First-principles data

Crystal	Case	Theory	Remark	Total electron-impact ionization cross section at 70 eV [Å²]	Total electron-impact ionization cross section at 100 eV [Å²]	Total electron-impact ionization cross section at 200 eV [Å²]	Total electron-impact ionization cross section at 500 eV [Å²]	Total electron-impact ionization cross section at 1000 eV [Å²]
gaseous Se(OiPr)2	name: diisopropoxoselenium	binary-encounter-Bethe (BEB) theory on G0W0 levels//ωB97X-D3(BJ)	not checked against measurements	25.1	24.5	19.5	11.5	6.95